Calculated properties

crystal	symmetry	case	theory	remark	result
Co(0001) with a single adatom	-	reaction Co(CO)2* → Co(CO)2(g) at the added Co atom (originally bonded to 3 Co), 1.31 nm² cell	RPBE//r2SCAN+rVV10	not checked against measurements	desorption energy of the etch product 2.24 eV
antipolar orthorhombic (Pbca) ZrO2 doped with 6.25 cat.% Gd, charge-compensated by oxygen vacancies on 1.56% of the O sites	-	clamped to the polar phase's (111) plane at -3% biaxial strain, in its own lowest orientation, one quasi-random Zr30Gd2O63 cell	DFT (PBEsol)	not checked against measurements	shortest edge of the pseudocubic cell 5.007 Å; middle edge of the pseudocubic cell 5.065 Å; longest edge of the pseudocubic cell 5.205 Å
gas-phase EI fragmentation pathway BF(OH)2 + e⁻ → B(OH)2 + F⁺ + 2e⁻	-	-	r2SCAN-D4//ωB97X-D3(BJ)	not checked against measurements	thermochemical threshold energy at 0 K 24.57 eV
alpha-quartz SiO2	P3221	Al on Si's site, net spin 1 μB at charge 0 and 0 μB at charge -1	HSE06 hybrid DFT	such values missed their lab check	relaxation energy (charge 0, from the geometry of charge -1) 0.75 eV; Huang Rhys factor (charge 0, from the geometry of charge -1) 15; effective phonon energy (charge 0, along the 0/-1 configuration coordinate) 33 meV; relaxation energy (charge -1, from the geometry of charge 0) 1.32 eV; Huang Rhys factor (charge -1, from the geometry of charge 0) 24; effective phonon energy (charge -1, along the 0/-1 configuration coordinate) 46 meV